PBEsol predicts that Heusler ZrCu2In (at 8 GPa) has a bulk modulus of 168 GPa.

r2SCAN gives LaPbSbO6 (P312, no. 149) (at 5 GPa) a change in volume of -3.716 %.

LDA gives C2BiO3 (C2/m, no. 12) a calculated band gap of 2.14 eV.

r2SCAN gives NaIrF6 (R-3, no. 148) a density of 4.740 g/cm³ and a mean distance to the nearest neighbour of 1.938 Å.

revPBE0 gives Ga3B2Sb5 (Imm2, no. 44) a calculated smallest direct gap of 1.424 eV.

PBEsol gives Sn2Si4GeC (Cmm2, no. 35) a volume of 20.5 Å³/atom.

r2SCAN predicts that RhGe2 (I4/mcm) has a density of states within about 0.2 eV of the Fermi level of 0.392 states/eV per atom, a shear modulus (Hill average) of 58.16 GPa, a Young's modulus (Hill average) of 154.8 GPa, an elastic constant C11 of 278.7 GPa, an elastic constant C12 of 93.03 GPa and an elastic constant C13 of 90.67 GPa.

PET-OMat-S (machine-learned potential) predicts that Sc2SnSe2S2 (Cm) has a shear modulus (Hill average) of 27.49 GPa, a Young's modulus (Hill average) of 69.01 GPa, a highest zone-centre vibration of the computed cell of 306.4 cm⁻¹, an energy of mixing from Sc2SnSe4 and Sc2SnS4 in the C2/m structure of 1.259 meV/atom, a Poisson's ratio (Hill average) of 0.255 and a longitudinal speed of sound in a polycrystal of 4.546 km/s.